Simulation summary

1. monoclinic CrAlBi2O6 (P21/c, monoclinic): r2SCAN+U density 8.74 g/cm³, energy above competing phases 49 meV/atom
2. C4H2S4 (P1): rev-vdW-DF2 density 1.86 g/cm³, energy above competing phases 267 meV/atom
3. orthorhombic CuTl3Te2 (Pmn21, orthorhombic): r2SCAN+rVV10 density 8.40 g/cm³, cohesive energy 2.90 eV/atom, states at Fermi level 0.012 per eV per atom
4. rhombohedral Mn2Se2S (R-3m, rhombohedral): DFT-r2SCAN density 4.86 g/cm³, energy above competing phases 66 meV/atom, cohesive energy 3.68 eV/atom, states at Fermi level 0.23 per eV per atom